Computed values

crystal & space group & functional & remark & ΔH$_{f}$ [eV/atom] \\
\hline
hexagonal MoWO$_{4}$ & No. 187 & r2SCAN+D3(BJ)-ATM & - & -2.05 \\
orthorhombic Cr$_{2}$ScC$_{2}$ & No. 70 & GGA-PBE & - & -0.26 \\
trigonal ScLu$_{2}$LaO$_{6}$ & No. 156 & LAK & doubtful: it includes the strain energy of another functional's geometry & -3.80 \\
orthorhombic TiZrPb$_{2}$O$_{6}$ & No. 25 & MACE-MPA-0 (machine-learned potential) & doubtful: it relaxed to a cell whose proportions differ from the given one's by over 8% & -2.52 \\
Mg2ZrTiO6 & I4mm & GGA-PBEsol & - & -2.81 \\
hexagonal WTaSe$_{2}$Te$_{2}$ & No. 187 & rev-vdW-DF2 & - & -0.43 \\
Co2Ni2Cu & R-3m & GGA-PBE & doubtful: it includes the strain energy of another functional's geometry & 0.07 \\
trigonal Ga$_{3}$InTeSe$_{3}$ & No. 156 & PBE+D3(BJ) & - & -0.44 \\